clean CoO(100) surface, reaction Co* + NbF5(g) → [1 Nb in Co's place, with 3 F adsorbed]* + CoF2(g) at a top Co atom (originally bonded to 5 O), simulation cell with a 1.42 nm² cross-section parallel to the surface
functional: HSE06-D3(BJ)//r²SCAN+rVV10
remark: not checked against measurements
reaction energy of the conversion: 0.31 eV

wurtzite GaN with Gd on 8.33% of the cation sites, (0001) film at 0% biaxial strain, one quasi-random Ga44Gd4N48 cell
functional: r²SCAN+rVV10
mean Bader charge of Ga: 1.65 e
mean Bader charge of Gd: 1.90 e
mean Bader charge of N: -1.67 e